Simulation summary

compound	case	method	remark	¹⁷O QCC (C_Q) [MHz]	electric field gradient asymmetry parameter
amorphous InGaZnO4 (cooled at 270 K/ps)	O atom (neighbours Ga at 1.80 Å (which has 4 O), Ga at 1.91 Å (5 O), In at 2.18 Å (5 O); 1.93 Å from the defect) at an O vacancy (charge +2; the missing O was bonded to 1 In, 2 Ga and 1 Zn; nearest metals Ga at 2.1 Å, In at 2.2 Å, Ga at 2.3 Å, Zn at 2.4 Å and Ga at 3.6 Å)	LAK on r2SCAN geometries	such values missed their lab check; a learned potential made the glass	5.63	0.11